Calculated properties

Crystal  Space group  Theory  Formation enthalpy [eV atom⁻¹]
triclinic MgAlP8  P-1  DFT (r2SCAN)  -0.3